Calculated properties

a shorted capacitor of polar (Pca21) Hf0.5Zr0.5O2 (001) between O-ended IrO2(100) electrodes, 8 cation planes thick, ordered alloy, rutile IrO2 strained to fit the film, abrupt single-domain model, polarization counted from cubic fluorite, with 1/2 O added and 1/2 H added for each outermost cation at its top interface, polarized away from the top interface, at the interface that the polarization points away from by r2SCAN+rVV10 (remark: not checked against measurements; the film reconstructed here) -> z(outermost O) − z(outermost cations) in the film (z pointing outward) 1.48 Å
a shorted capacitor of polar (Pca21) ZrO2 (001) between W(110) electrodes, 8 cation planes thick, bcc W strained to fit the film, abrupt single-domain model, polarization counted from cubic fluorite, with 1/2 N added for each outermost cation at its top interface, polarized away from the top interface, at the interface that the polarization points away from by r2SCAN+rVV10 (remark: not checked against measurements) -> z(outermost O) − z(outermost cations) in the film (z pointing outward) 1.63 Å